{"formula": "AgLaYZn", "sg": "P4mm", "case": "Zr(Y) center, on 1 of 8 sublattice sites", "xc": "HSE03", "electronic DOS in a window of about ±0.4 eV centered on the Fermi energy [states/eV per atom]": 0.800}
{"formula": "BiMnPd₆", "sg": "P4/mmm", "xc": "r2SCAN+rVV10", "electronic DOS in a window of about ±0.4 eV centered on the Fermi energy [states/eV per atom]": 0.595, "spin polarization ratio near the Fermi energy [%]": -1.80, "maximum spin magnetic moment on a single atom [μ_B]": 4.325}
{"formula": "BaNaO₆Ta₂", "sg": "Cmmm", "case": "V(O) (q = 0) center (site 2 of 2), 30-atom supercell", "xc": "r2SCAN", "electronic DOS in a window of about ±0.4 eV centered on the Fermi energy [states/eV per atom]": 0.216}
{"formula": "Sc₄SiTe₃", "sg": "I4/mmm", "case": "I(Te) center (site 1 of 2), on 1 of 15 sublattice sites", "xc": "r2SCAN", "electronic DOS in a window of about ±0.4 eV centered on the Fermi energy [states/eV per atom]": 0.480}
{"formula": "Au₂RhSc", "sg": "I4̄m2", "xc": "HSE12", "electronic DOS in a window of about ±0.4 eV centered on the Fermi energy [states/eV per atom]": 0.301}
{"formula": "Hf6PtBi", "sg": "Pm-3", "xc": "r2SCAN", "electronic DOS in a window of about ±0.4 eV centered on the Fermi energy [states/eV per atom]": 0.777}
{"formula": "Cu₄Ga₄InMg₁₅", "sg": "C2", "xc": "r2SCAN+rVV10", "electronic DOS in a window of about ±0.4 eV centered on the Fermi energy [states/eV per atom]": 0.351}
{"formula": "BrMo₃S₃", "sg": "R3̄", "case": "V(Mo) (q = 0) center, 28-atom supercell", "xc": "LDA", "electronic DOS in a window of about ±0.4 eV centered on the Fermi energy [states/eV per atom]": 0.443}
{"formula": "Fe₂InNb", "sg": "Fm3̄m", "xc": "PBEsol", "electronic DOS in a window of about ±0.4 eV centered on the Fermi energy [states/eV per atom]": 0.586}
{"formula": "Al₃Ga₅N₅P₃", "sg": "P3m1", "xc": "LDA", "electronic DOS in a window of about ±0.4 eV centered on the Fermi energy [states/eV per atom]": 0.065}
{"formula": "Cu3Au-type Pt₃Sn", "case": "Zn(Sn) center, x_Zn = 11.1%", "xc": "BEEF-vdW", "electronic DOS in a window of about ±0.4 eV centered on the Fermi energy [states/eV per atom]": 0.443}
{"formula": "Pb2ZrNbO6", "sg": "R3m", "case": "Ag substituting for Pb (site 1 of 2), 1 in 8", "xc": "r2SCAN+SOC", "electronic DOS in a window of about ±0.4 eV centered on the Fermi energy [states/eV per atom]": 0.353}
{"formula": "Cr₃MoTi₂V₁₀", "sg": "Pmmm", "xc": "LDA", "electronic DOS in a window of about ±0.4 eV centered on the Fermi energy [states/eV per atom]": 1.462}
{"formula": "SnGeSi4", "sg": "P-3m1", "xc": "LDA", "electronic DOS in a window of about ±0.4 eV centered on the Fermi energy [states/eV per atom]": 0.118}
{"formula": "Ta3W3B4", "sg": "Cm", "xc": "r2SCAN+rVV10", "electronic DOS in a window of about ±0.4 eV centered on the Fermi energy [states/eV per atom]": 0.301}
{"formula": "hexagonal BaFeO₃", "case": "Pb(Fe) center (site 2 of 2), on 1 of 6 sublattice sites", "xc": "r2SCAN+rVV10", "electronic DOS in a window of about ±0.4 eV centered on the Fermi energy [states/eV per atom]": 0.162, "spin polarization ratio near the Fermi energy [%]": -77.06, "total spin magnetic moment of the cell [μ_B]": 18, "maximum spin magnetic moment on a single atom [μ_B]": 3.763}
{"formula": "CHfN₂Zr₂", "sg": "I4/mmm", "case": "Si(C) center, on 1 of 5 sublattice sites", "xc": "AM05", "electronic DOS in a window of about ±0.4 eV centered on the Fermi energy [states/eV per atom]": 0.277}
{"formula": "As₄Hf₂Ni₂Pt₂Ti", "sg": "Pm", "case": "Co(Ni) center (9-fold site), on 1 of 6 sublattice sites", "xc": "r2SCAN+rVV10", "electronic DOS in a window of about ±0.4 eV centered on the Fermi energy [states/eV per atom]": 0.328}
{"formula": "Ba2Sr3Ga5Sn", "sg": "P-6m2", "case": "neutral Ba interstitial, 33-atom cell", "xc": "PBEsol", "electronic DOS in a window of about ±0.4 eV centered on the Fermi energy [states/eV per atom]": 0.376}
{"formula": "AlHfPd₅", "sg": "P4/mmm", "case": "Au(Pd) center (12-fold site), on 1 of 20 sublattice sites", "xc": "HISS", "electronic DOS in a window of about ±0.4 eV centered on the Fermi energy [states/eV per atom]": 0.132}
{"formula": "AlMoPd₆", "sg": "P4/mmm", "case": "Pb(Mo) center, on 1 of 4 sublattice sites", "xc": "r2SCAN", "electronic DOS in a window of about ±0.4 eV centered on the Fermi energy [states/eV per atom]": 0.503, "spin polarization ratio near the Fermi energy [%]": 28.96, "total spin magnetic moment of the cell [μ_B]": 3.236, "maximum spin magnetic moment on a single atom [μ_B]": 1.216}
{"formula": "Ba₂Bi", "sg": "I4/mmm", "case": "Sn(Bi) center, x_Sn = 25%", "xc": "r2SCAN", "electronic DOS in a window of about ±0.4 eV centered on the Fermi energy [states/eV per atom]": 0.401}
{"formula": "F₆MgV", "sg": "R3̄", "xc": "PBEsol", "remark": "doubtful: the cells may differ in a second way, such as a distortion that only some of them made, so their differences needn't come from the stated change", "electronic DOS in a window of about ±0.4 eV centered on the Fermi energy [states/eV per atom]": 0.510}
{"formula": "L12 Rh₃Ti", "case": "Lu(Ti) center, x_Lu = 12.5%", "xc": "HSE12s", "electronic DOS in a window of about ±0.4 eV centered on the Fermi energy [states/eV per atom]": 0.593}
{"formula": "Y4RuCu2Zn", "sg": "R-3m", "case": "Cd substituting for Cu, 1 in 8", "xc": "r2SCAN", "electronic DOS in a window of about ±0.4 eV centered on the Fermi energy [states/eV per atom]": 0.624}
{"formula": "FeNiPt₂", "sg": "P4/mmm", "case": "In(Ni) center, on 1 of 8 sublattice sites", "xc": "HSE06", "electronic DOS in a window of about ±0.4 eV centered on the Fermi energy [states/eV per atom]": 0.295, "spin polarization ratio near the Fermi energy [%]": -39.80, "maximum spin magnetic moment on a single atom [μ_B]": 3.731}
{"formula": "Mo₁₃Ta₃", "sg": "Amm2", "case": "Nb(Ta) center (site 1 of 2), on 1 of 6 sublattice sites", "xc": "HSE06", "electronic DOS in a window of about ±0.4 eV centered on the Fermi energy [states/eV per atom]": 0.400}
{"formula": "MnCoFe6Pt2Ni6", "sg": "Cm", "xc": "HISS", "electronic DOS in a window of about ±0.4 eV centered on the Fermi energy [states/eV per atom]": 0.223, "spin polarization ratio near the Fermi energy [%]": -22.99, "maximum spin magnetic moment on a single atom [μ_B]": 4.028}
{"formula": "PtS₄Se₃Y₈", "sg": "R3̄m", "case": "S(Se) (q = 0) center, 32-atom supercell", "xc": "HSEsol", "electronic DOS in a window of about ±0.4 eV centered on the Fermi energy [states/eV per atom]": 0.385}
{"formula": "Cu₂SnTe₃", "sg": "Cm", "case": "S(Te) center (next to 3 Cu and 1 Sn), on 1 of 15 sublattice sites", "xc": "PBEsol", "electronic DOS in a window of about ±0.4 eV centered on the Fermi energy [states/eV per atom]": 0.243}
{"formula": "CeGa₆Ni", "sg": "P4/mmm", "case": "V(Ce) (q = 0) center, 32-atom supercell", "xc": "PBEsol", "electronic DOS in a window of about ±0.4 eV centered on the Fermi energy [states/eV per atom]": 0.963, "maximum spin magnetic moment on a single atom [μ_B]": 0.450}
{"formula": "Ga₂YZn₆", "sg": "P4/mmm", "xc": "AM05", "electronic DOS in a window of about ±0.4 eV centered on the Fermi energy [states/eV per atom]": 0.250}